{"formula": "initially bare Ge(100), with buckled dimers (p(2×2)), after adsorbing 6.3 HCl per nm²", "case": "1.28 nm² cell", "xc": "r²SCAN+rVV10", "remark": "a rebuilt layer, which a real surface needn't reach; from a provisional projection", "mean ICOHP in the starting surface of the germanium–germanium back bonds that remain intact, surface Ge subsequently bonded to 1 added H [eV]": -4.71, "mean ICOHP of remaining germanium–germanium back bonds after the modification at surface Ge attached to 1 added H [eV]": -5.29}